Simulation summary

According to MS1, RuAuP (F4̄3m, cubic) has a formation energy from the elements of 0.1 eV/atom.
At the HSE06 hybrid DFT level, Fe₂Pd₃Ni₃ (Pmmm, orthorhombic) (remark: doubtful: it relaxed to a cell whose proportions differ from the given one's by over 8%) shows a formation energy from the elements of -0.3 eV/atom.
According to DFT-LDA, Cr2SnC (R3m) (remark: doubtful: it includes the strain energy of another functional's geometry) has a formation energy from the elements of 0.2 eV/atom.
According to DFT (PBEsol), Co₃Ge (Cmcm, orthorhombic) (FM) has a formation energy from the elements of -0.2 eV/atom.